* monoclinic NaLiAg2In4S8 (space group C2), (001) in-plane biaxial strain of +3%: DFT-PBEsol average electron effective mass 0.17 m_e
* Sn3CdMgSe5 (space group Cm): DFT-PBE average electron effective mass 0.23 m_e
* SiPS3 (space group Pc): DFT-r2SCAN average electron effective mass 0.70 m_e
* WSeS, sheet, uniaxial ε = +0.75% along the shortest lattice translation: LAK average electron effective mass 0.32 m_e
* Sn2GeSiO8 (space group Pm): DFT-PBEsol average electron effective mass 0.24 m_e
* Zr3Ti2O10 (space group C2/m): DFT (LDA) (remark: doubtful) average electron effective mass 2.27 m_e
* trigonal SnSi5C6 (space group P3m1), (0001) in-plane biaxial strain of -1.5%: GFN1-xTB (tight binding) average electron effective mass 0.85 m_e
* hexagonal In2GaAlO6 (space group P-6m2): optB88-vdW average electron effective mass 0.24 m_e